Simulation summary

According to WC, Zn2In3 (P-3m1) has a density of states N(E) averaged over approximately EF ± 0.2 eV of 0.397 states/eV per atom.
At the r²SCAN level, GaAl3N3As (P3m1) shows a density of states N(E) averaged over approximately EF ± 0.2 eV of 0.085 states/eV per atom.
According to HSE, K3AlGa2O6 (#12) has a formation energy per atom of -1.95 eV atom⁻¹.
According to r²SCAN, Zr4InB2Se (#187) has a 300 K lattice-scattering resistivity in the basal plane of 32.62 micro-ohm cm, a phonon-limited electrical resistivity ρc at 300 K of 336.7 micro-ohm cm and an electron mean free path at 300 K of 4.400 nm.
According to r²SCAN, ordered Ge0.125Si0.875 (#115) (-1.5% uniaxial deformation along [001]) has an average Poisson strain of 0.406 %.
At the r²SCAN level, CaPdGa2Si (#44) shows a crystal density of 5.728 g/cm^3, a mean nearest-neighbor separation of 2.598 Å, an a-axis lattice constant of 4.085 Å, a lattice constant b of 4.182 Å and a ⟨d⟩ from the Pd site to its 4 NNs of 2.527 Å.
At the GGA-PBEsol level, CaCo2SiGe (Fmm2) shows a density of states N(E) averaged over approximately EF ± 0.4 eV of 0.520 states/eV per atom.
According to MACE-MPA-0 (machine-learned potential), ordered Mg0.2Cd0.2Zn0.6S0.2Se0.8 (#8) has a cell volume per atom of 24.8 Å³/atom.
According to HSE, CsKCd2SPo2 (#8) (under biaxial strain of +1.2% in the (001) plane) (remark: without LO-TO splitting) has a highest-frequency Γ mode without LO–TO splitting of 301 1/cm.
According to GGA-PBEsol, CdAgCl3 (#162) (at the lattice parameters of MgAgCl3) (remark: without LO-TO splitting) has a highest-frequency Γ mode without LO–TO splitting of 265 1/cm.
At the GGA-PBEsol level, Al3BN2P2 (P-4m2) shows an incompressibility of 152 GPa.
At the HSE level, cesium strontium bromide (#62) shows a crystal density of 3.782 g/cm^3, a mean nearest-neighbor separation of 3.159 Å, an a-axis lattice constant of 10.05 Å, a lattice constant b of 4.674 Å, a lattice parameter c of 17.21 Å and a ⟨d⟩ from the Sr site to its 6 NNs of 3.068 Å.
At the r2SCANh+SOC level, ordered Cs0.5Rb0.5PbI3 (#31) shows a theoretical band gap of 2.57 eV.
According to optPBE-vdW, Zr2TiS3H3I3 (#8) has a cell volume per atom of 19.7 Å³/atom.
According to rev-vdW-DF2, PtSSe (P3m1) (at 2 GPa) has a cell volume per atom of 18.9 Å³/atom.
At the Stillinger-Weber (force field) level, β-mercury sulfide (#216) (under biaxial strain of +3% in the (001) plane) shows an energy relative to the unstrained structure of 10.77 meV atom⁻¹ and a half-trace of the in-plane stress tensor (compression negative) of 2.242 GPa.
At the PBE0 level, Zn2HfO4 (Cmmm) shows a frequency of the lowest Γ-point optical mode (negative values denote imaginary frequencies) of 75.57 1/cm.
At the HSE level, rhombohedral nickel trifluoride (#167) shows a theoretical band gap of 0.00 eV.
At the r²SCAN level, MnIrCoGe (#216) (pressure: 12 GPa) (remark: without LO-TO splitting) shows a highest-frequency Γ mode without LO–TO splitting of 281 1/cm.
At the PET-MAD-S 1.6 (machine-learned potential) level, HfZrP2S2 (Imm2) shows a Voigt–Reuss–Hill shear modulus of 69.87 GPa, a VRH-averaged elastic modulus E of 175.0 GPa, a ν (Hill average) of 0.252, a longitudinal wave speed cL in a polycrystal of 5.891 km s⁻¹, a shear sound speed (polycrystalline) of 3.391 km s⁻¹ and a ΘD (elastic) of 427.6 K.
According to HSE, HfZrZnIn (#139) (pressure: 15 GPa) (remark: without LO-TO splitting) has a highest-frequency Γ mode without LO–TO splitting of 244 1/cm.
According to GGA-PBEsol, Heusler MnRu2Sb has a magnetic moment of 1.00 μB per atom.
At the r²SCAN level, defect chalcopyrite manganese thiogallate (under biaxial strain of -3% in the (001) plane) shows a maximum local spin moment of 4.313 μ_B, an energy relative to the unstrained structure of 6.838 meV atom⁻¹ and a half-trace of the in-plane stress tensor (compression negative) of -1.745 GPa.
According to HSE, CuAu2In (#123) has a density of states N(E) averaged over approximately EF ± 0.2 eV of 0.231 states/eV per atom and a Fermi velocity averaged over the Fermi surface of 14.22 10⁵ m/s.
According to HSE, KBaP (#216) has a cell volume per atom of 37.0 Å³/atom.
According to GGA-PBEsol, AgAuAl2S4 (#82) has a directional harmonic mean hole mass ⟨1/mh*⟩⁻¹ of 0.613 mₑ and a highest Γ-point phonon frequency of the simulation cell of 437.2 1/cm.
According to r²SCAN, GaSbTe3 (#11) has a cell volume per atom of 32.7 Å³/atom.
At the GGA-PBEsol level, Ca3AlO (#221) (+0.5% uniaxial deformation along [110]) (remark: doubtful: the k-mesh, or the interpolation on it, may be too coarse; without LO-TO splitting) shows a highest-frequency Γ mode without LO–TO splitting of 283 1/cm.
According to HSE, zinc-blende ZnSe (#216) has a theoretical minimum direct energy gap of 2.432 eV. As measured, ZnSe (F-43m) has a band gap of 2.7 eV (zincblende, 298 K).
According to DFT-LDA, ordered Sc0.25Ga0.25Al0.5N (#8) (remark: doubtful: it includes the strain energy of another functional's geometry) has a formation energy per atom of -1.51 eV atom⁻¹.
At the GGA-PBEsol level, ZnZrNi2 (#123) (remark: without LO-TO splitting) shows a highest-frequency Γ mode without LO–TO splitting of 219 1/cm.
At the HSE level, Pb6CdSTe6 (#160) (under biaxial strain of -1.5% in the (0001) plane) (remark: without LO-TO splitting) shows a highest-frequency Γ mode without LO–TO splitting of 196 1/cm.